Calculated properties

compound & space group & case & theory & mean nearest-neighbor separation [Å] & extent of the slab's atomic coordinates along the surface normal [Å] & shortest interatomic distance [Å] \\
\hline
Pd4Te & P-421c & (001) surface, 11.5 Å film & DFT-r2SCAN & 2.604 & 9.716 & 2.584 \\